DFT results

B2GP-PLYP-D3(BJ)//ωB97X-D3(BJ) predicts that the gas-phase dissociative ionization e⁻ + As2 → As⁺ + As + 2 e⁻ (parent molecule: diarsenic) (remark: this method's mean absolute error is over its lab check's limit; an atom's spin-orbit lowering may be too small) has a thermochemical threshold energy at 0 K of 13.54 eV. ωB97M-V//ωB97X-D3(BJ) gives the gas-phase dissociative ionization e⁻ + RuCpH(CO)2 → RuCp(CO)2 + H⁺ + 2 e⁻ (remark: not checked against measurements) a thermochemical threshold energy at 0 K of 16.62 eV.